Calculated properties

Compound; Symmetry; Case; Method; Remark; Result; observed
RuRh2Al3; P4/mmm; neutral aluminum monovacancy (14-fold site), 24-atom cell, from the pure elements; DFT (PBEsol); -; formation enthalpy 4.2 eV; -
TiSn3S6Se2; C2; Sb substituting for Se, 1 in 4; HSE06 hybrid DFT; -; substitutional energy 1.8 eV; -
SnSe3; P21/m; (010)-oriented surface, 8.2 Å film; r2SCAN meta-GGA; -; calculated electronic band gap 0.5 eV; -
HgZn2S2Se; P3m1; Ag substituting for Hg, 1 in 4; HSE06 hybrid DFT; doubtful: it includes the strain energy of another functional's geometry; substitutional energy 1.1 eV; -
Sr2Ag; I4/mcm; (101) surface, 15.8 Å film; r2SCAN meta-GGA; doubtful; density of states within about 0.2 eV of the Fermi energy 0.771 states/eV per atom; -
GeAs2Te4; R-3m; substitutional iron on the germanium site, 25% Fe; DFT-LDA; -; "total spin moment per cell 4 μB; maximum local spin moment 2.991 μB"; -
Ta3Mo3C4; P4mm; -; r²SCAN+SOC; -; density of states within about 0.4 eV of the Fermi energy 0.498 states/eV per atom; -
CaNb2O6; C2/m; neutral Ca vacancy, 36-atom cell, from the pure elements; MACE-MPA-0 (machine-learned potential); -; formation enthalpy 8.8 eV; -
Tl2MnBr6; Fm-3m; -; DFT (PBEsol); -; electron effective mass 0.41 m_e; -
CuAgHgSnS2Se2; P1; -; PET-OMAD-S (machine-learned potential); -; "VRH shear modulus G 16.57 GPa; Hill-averaged Young's modulus 45.32 GPa; largest normal-mode wavenumber at the simulation cell's Brillouin-zone center 314.7 cm-1; mixing enthalpy with respect to P1 Cu2HgSnS2Se2 and P1 Ag2HgSnS2Se2 4.435 meV/atom; ν (Hill average) 0.367; longitudinal acoustic velocity (polycrystalline average) 3.567 km/s"; -
Sn3Ge4; Cm; neutral tin monovacancy (site 1 of 6), 42-atom cell, Ge-rich; HSE06 hybrid DFT; doubtful: it includes the strain energy of another functional's geometry; formation enthalpy 1.5 eV; -
Cu2SiS3; Cmc21; (100) surface, 5.4 Å film; HSE06 hybrid DFT; -; calculated electronic band gap 2.7 eV; bulk Cu2SiS3 (phase not stated): band gap = 2.56 eV
TaPtTe5; P21/m; neutral tantalum monovacancy, 28-atom cell, from the pure elements; DFT-LDA; doubtful: it includes the strain energy of another functional's geometry; formation enthalpy 3.1 eV; -
Ga2AlAs2Sb; Pm; neutral Ga vacancy (site 4 of 4), 24-atom cell, from the pure elements; DFT (PBEsol); doubtful; formation enthalpy 2.1 eV; -
Ta3NbIr2Al6; P3m1; -; PET-OMat-S (machine-learned potential); -; "VRH shear modulus G 93.91 GPa; Hill-averaged Young's modulus 238.2 GPa; largest normal-mode wavenumber at the simulation cell's Brillouin-zone center 520.2 cm-1; mixing enthalpy with respect to P63/mmc Ta2IrAl3 and P63/mmc Nb2IrAl3 0.518 meV/atom; ν (Hill average) 0.268; longitudinal acoustic velocity (polycrystalline average) 5.312 km/s"; -
Mg2Cd3Te5; R3m; (11-20) surface, 9.2 Å film; HSE06 hybrid DFT; -; ionization energy 6.0 eV; -
FeNi2; I4/mmm; -; PET-OMat-S (machine-learned potential); -; E_f -0.1 eV atom⁻¹; -
Sc2GeTe; R-3m; neutral oxygen interstitial defect, 28-atom cell; r²SCAN-L; -; density of states within about 0.4 eV of the Fermi energy 0.192 states/eV per atom; -
BaAg2Sb2; P4/nmm; (110) surface, 7.2 Å film; HSE06 hybrid DFT; doubtful: it includes the strain energy of another functional's geometry; specific surface energy 0.6 J/m²; -
Rh2Co4Pt; R3m; -; DFT (PBEsol); -; "density of states within about 0.2 eV of the Fermi energy 1.264 states/eV per atom; spin polarisation of the electronic states near the Fermi level -26.41 %; maximum local spin moment 1.820 μB"; -
In2NP; P3m1; substitutional sulfur on the nitrogen site (site 1 of 3), 1 in 9; DFT (PBEsol); doubtful; substitutional energy -1.8 eV; -
Sr2SnI6; C2/m; atomically thin sheet, 2 layers; r²SCAN+rVV10; -; conduction band minimum below the vacuum level 3.6 eV; -
Ti3TaRu2; P4/mmm; neutral Ti vacancy (8-fold site), 24-atom cell; HSE06 hybrid DFT; -; density of states within about 0.4 eV of the Fermi energy 0.583 states/eV per atom; -
PVS4; P-1; neutral interstitial sulfur, 36-atom cell; rVV10; -; spin polarisation of the electronic states near the Fermi level 1.50 %; -